DFT results

Q: What does r2SCAN+rVV10//rev-vdW-DF2 give for CN-covered Al-terminated Ni$_{2}$Al$_{3}$(10$\bar{1}$1) (1.21 nm² surface supercell) (remark: not checked against measurements; the surface itself rearranges)?
A: The mean energy of formation per adspecies at a surface density of 9.1 nm⁻², relative to CH$_{4}$(g), NH$_{3}$(g) and H$_{2}$(g) is 2.69 eV and the mean energy of formation per adspecies at a surface density of 9.9 nm⁻², relative to CH$_{4}$(g), NH$_{3}$(g) and H$_{2}$(g) is 2.79 eV.

Task: estimate the RPBE//rev-vdW-DF2 result for NH$_{2}$ adsorbed on Ir(100) (1.19 nm² surface supercell).
Answer: average formation energy per adsorbate at a coverage of 0.8 nm⁻², relative to gas-phase NH$_{3}$ and H$_{2}$ -0.54 eV, average formation energy per adsorbate at a coverage of 3.4 nm⁻², relative to gas-phase NH$_{3}$ and H$_{2}$ -0.48 eV, average formation energy per adsorbate at a coverage of 5.0 nm⁻², relative to gas-phase NH$_{3}$ and H$_{2}$ -0.38 eV, average formation energy per adsorbate at a coverage of 6.7 nm⁻², relative to gas-phase NH$_{3}$ and H$_{2}$ -0.31 eV, average formation energy per adsorbate at a coverage of 7.6 nm⁻², relative to gas-phase NH$_{3}$ and H$_{2}$ -0.17 eV and average formation energy per adsorbate at a coverage of 8.4 nm⁻², relative to gas-phase NH$_{3}$ and H$_{2}$ -0.06 eV

Task: estimate the optB88-vdW//rev-vdW-DF2 result for Al(CH$_{3}$)/η2-CuAl(001) (Al/Cu-terminated, b < c < a setting) (1.23 nm² surface supercell) (remark: not checked against measurements; lies above a mixture of thinner and denser layers in rev-vdW-DF2).
Answer: ΔE$_{f}$ per adsorbate at 4.1 nm^-2 vs. Al(s), CH$_{4}$(g), H$_{2}$(g), mean -0.08 eV

Task: estimate the optB88-vdW//rev-vdW-DF2 result for CH$_{3}$C adsorbed on Rh(100) (1.16 nm² surface supercell) (remark: the surface itself rearranges; a forced packing, past saturation).
Answer: average formation energy per adsorbate at a coverage of 13.8 nm⁻², relative to gas-phase CH$_{4}$ and H$_{2}$ 2.93 eV

Task: estimate the optB88-vdW//rev-vdW-DF2 result for pentane-2,4-dionate on the Pt(111) surface (1.29 nm² cell, acac: acetylacetonate) (remark: not checked against measurements; at best metastable in rev-vdW-DF2; a forced packing, past saturation).
Answer: mean energy of formation per adspecies at a surface density of 7.0 nm⁻², relative to CH$_{4}$(g), H$_{2}$O(g) and H$_{2}$(g) 5.97 eV

Q: What does r2SCAN+rVV10//rev-vdW-DF2 give for an adlayer of acac on Al/Ru-terminated RuAl(110) (1.77 nm² cell, acac: acetylacetonate) (remark: not checked against measurements; a forced packing, past saturation; the slab's lower magnetic state isn't used)?
A: The mean energy of formation per adspecies at a surface density of 3.9 nm⁻², relative to CH$_{4}$(g), H$_{2}$O(g) and H$_{2}$(g) is 4.97 eV.

Q: What does optB88-vdW//rev-vdW-DF2 give for an OH adlayer on Al-terminated D0₂₃ ZrAl$_{3}$(110) (1.47 nm² surface supercell) (remark: not checked against measurements; the surface itself rearranges; at best metastable in rev-vdW-DF2; may be far too high, as forms that rebuild the surface were set aside)?
A: The average formation energy per adsorbate at a coverage of 19.0 nm⁻², relative to gas-phase H$_{2}$O and H$_{2}$ is -1.38 eV.

Task: estimate the rev-vdW-DF2 result for an adlayer of NH2 on Si/Ti-terminated Ti5Si3(0001) (1.44 nm² cell) (remark: not checked against measurements; the surface itself rearranges; the program warned about an electronic state).
Answer: average formation energy per adsorbate at a coverage of 12.5 nm⁻², relative to gas-phase NH$_{3}$ and H$_{2}$ -0.40 eV

Task: estimate the optB88-vdW//rev-vdW-DF2 result for an adlayer of iPr-amd on Al/Cu-terminated θ-CuAl2(101) (1.88 nm² cell, iPr-amd: N,N'-diisopropylacetamidinate) (remark: not checked against measurements).
Answer: mean energy of formation per adspecies at a surface density of 0.5 nm⁻², relative to CH$_{4}$(g), NH$_{3}$(g) and H$_{2}$(g) 4.89 eV, mean energy of formation per adspecies at a surface density of 1.1 nm⁻², relative to CH$_{4}$(g), NH$_{3}$(g) and H$_{2}$(g) 4.88 eV and mean energy of formation per adspecies at a surface density of 1.6 nm⁻², relative to CH$_{4}$(g), NH$_{3}$(g) and H$_{2}$(g) 5.00 eV

Q: What does r2SCAN+rVV10//rev-vdW-DF2 give for a Cp adlayer on Al-terminated NiAl(100) (1.0 nm² surface supercell) (remark: not checked against measurements)?
A: The average formation energy per adsorbate at a coverage of 1.0 nm⁻², relative to gas-phase CH$_{4}$ and H$_{2}$ is 4.34 eV, the average formation energy per adsorbate at a coverage of 2.0 nm⁻², relative to gas-phase CH$_{4}$ and H$_{2}$ is 4.38 eV, the average formation energy per adsorbate at a coverage of 3.0 nm⁻², relative to gas-phase CH$_{4}$ and H$_{2}$ is 4.42 eV and the average formation energy per adsorbate at a coverage of 4.0 nm⁻², relative to gas-phase CH$_{4}$ and H$_{2}$ is 5.10 eV.

Task: estimate the optB88-vdW//rev-vdW-DF2 result for CH$_{3}$O* on Co/Si-terminated CoSi$_{2}$(110) (1.21 nm² surface supercell) (remark: not checked against measurements; the surface itself rearranges; at best metastable in rev-vdW-DF2; lies above a mixture of thinner and denser layers in rev-vdW-DF2; may be far too high, as forms that rebuild the surface were set aside).
Answer: mean energy of formation per adspecies at a surface density of 12.4 nm⁻², relative to CH$_{4}$(g), H$_{2}$O(g) and H$_{2}$(g) 0.84 eV